Simulation summary

rhombohedral lithium tantalum niobium oxide (Li2TaNbO6) [R3, rhombohedral], +4.5% biaxial strain in the (0001) plane by DFT (PBE) → theoretical smallest valence-to-conduction band gap at the same k-point 3.937 eV
rhombohedral cadmium zinc sulfide (CdZn4S5) [R3m, rhombohedral], +2% uniaxial strain along [0001], other dimensions held by Stillinger-Weber (force field) → energy difference ΔE with respect to the unstrained lattice 2.824 meV atom⁻¹, axial stress under uniaxial loading (tensile positive) 2.053 GPa